Computed values

formula  symmetry  theory  mean atomic volume [Å3/atom]
IrPt4  I4/m  vdW-DF2  17